DFT results

[Boltzmann equation in the hybrid HSE06] anatase-type tin(IV) oxide, temperature: 300, grain: 20: HSE06-BTE ⟨κl⟩ at room temperature = 25.59 W m-1 K-1, lattice thermal conductivity along the least conductive direction at room temperature (BTE, HSE06) = 19.28 W m-1 K-1, κph anisotropy ratio (max/min, 300 K, HSE06-BTE) = 1.49, mean relative phonon linewidth at room temperature (BTE, HSE06) = 0.97 %, fractional contribution of the wave-like channel to κph at room temperature (BTE, HSE06 force constants) = 1.23 %, directionally averaged HSE06 κL at room temperature with 20 nm grains = 8.5 W m-1 K-1; vs experimental value: SnO2 (P42/mnm): thermal conductivity = 30.3 W/(m K) (ceramic, 311 K, 98% SnO2, bulk density 6.62 g/cm3)